Calculated properties

| Formula | Space group | System | Functional | Result |
|---|---|---|---|---|
| USSe | Pnma, No. 62 | +1.5% uniaxial strain along [100] | HSE06 | maximum atom-resolved spin moment 1.914 μB |
| Fe₃Co₄Sn₂ intermetallic | P3̄m1, No. 164 | - | HSE06 | formation energy per atom -0.2 eV/atom |
| Ca₆LiNa₂N₃Te₃ | C2/m, No. 12 | - | PET-OMat-S (machine-learned potential) | bulk modulus B0 50 GPa |
| calcium potassium iodide (CaK₂I₄) | C2/m, No. 12 | - | evGW0@r²SCAN | calculated minimum direct band gap 6.271 eV |